Calculated properties

crystal & space group & case & method & remark & result \\
\hline
(100) epsilon-Ag$_{3}$Sn surface & - & t$_{film}$ = 7.2 Å & r2SCAN+rVV10 & doubtful & density of states within about 0.2 eV of the Fermi level 0.287 states/eV per atom \\
ZnSb2 & Pa-3 & (001) surface, 6.6 Å film & r2SCAN+D4 & doubtful & density of states within about 0.2 eV of the Fermi level 0.252 states/eV per atom \\
Nb$_{3}$Ga$_{2}$ & P4/mbm & - & DFT-PBE & - & density of states within about 0.2 eV of the Fermi level 0.410 states/eV per atom \\
(10-10) BaTaS$_{3}$ surface & P6$_{3}$/mmc & t$_{film}$ = 18.0 Å & DFT-PBEsol & doubtful & density of states within about 0.2 eV of the Fermi level 0.266 states/eV per atom \\
(10-10) FeBC surface & P6$_{3}$mc & t$_{film}$ = 7.1 Å & DFT-PBE & - & density of states within about 0.2 eV of the Fermi level 0.549 states/eV per atom; spin polarisation near the Fermi level -43.21 %; largest spin moment on one atom 2.624 μB \\
TiAu$_{2}$ & I4/mmm & - & DFT-PBEsol & - & density of states within about 0.2 eV of the Fermi level 0.605 states/eV per atom; mean Fermi velocity 2.052 10⁵ m/s; spin polarisation near the Fermi level 31.25 %; largest spin moment on one atom 0.227 μB \\
(010) NiSi surface & Pmmn & t$_{film}$ = 16.3 Å & WC & - & density of states within about 0.2 eV of the Fermi level 0.301 states/eV per atom \\
(100) AuCuSn$_{8}$ surface & C222 & t$_{film}$ = 10.0 Å & DFT-PBE & - & density of states within about 0.2 eV of the Fermi level 0.472 states/eV per atom \\
Sn & P6$_{3}$/mmc & - & rVV10 & doubtful & density of states within about 0.2 eV of the Fermi level 0.067 states/eV per atom \\
(111) fcc Co surface & - & t$_{film}$ = 6.1 Å & DFT (LDA) & - & density of states within about 0.2 eV of the Fermi level 1.388 states/eV per atom; spin polarisation near the Fermi level -77.19 %; largest spin moment on one atom 1.709 μB \\
Rb2SbCl6 & Fm-3m & (111) surface, 5.8 Å film & optB88-vdW & - & density of states within about 0.2 eV of the Fermi level 0.401 states/eV per atom \\
FeVS2Te2 & Cm & sheet, 2 layers & vdW-DF-C09 & - & density of states within about 0.2 eV of the Fermi level 0.450 states/eV per atom; spin polarisation near the Fermi level -0.54 %; largest spin moment on one atom 1.699 μB \\
(11-20) RhCo surface & R-3m & t$_{film}$ = 4.0 Å & DFT-PBE & - & density of states within about 0.2 eV of the Fermi level 1.740 states/eV per atom; spin polarisation near the Fermi level -30.16 %; largest spin moment on one atom 2.041 μB \\
(110) CuAu-type NiPt surface & - & t$_{film}$ = 11.5 Å & DFT (LDA) & - & density of states within about 0.2 eV of the Fermi level 1.724 states/eV per atom; spin polarisation near the Fermi level -52.21 %; largest spin moment on one atom 0.759 μB \\
NiAl & - & (11-20) thin film, t$_{film}$ ≈ 8 Å, surface ∥ parent {110}_cubic, outermost Al → Sn & DFT-PBE & - & density of states within about 0.2 eV of the Fermi level 0.720 states/eV per atom \\
(100) AgInCuSn surface & Pmn2$_{1}$ & t$_{film}$ = 4.1 Å & DFT (LDA) & doubtful & density of states within about 0.2 eV of the Fermi level 0.456 states/eV per atom \\